Calculations on rhombohedral Tl₄Sb₄TeS₇ [R3m] with vdW-DF-cx yield a magnetic moment per atom of 0.0 μ_B/atom. With r2SCAN, we obtain for hexagonal MgNb₃O₆ [P6₃22] a magnetic moment per atom of 0.0 μ_B/atom.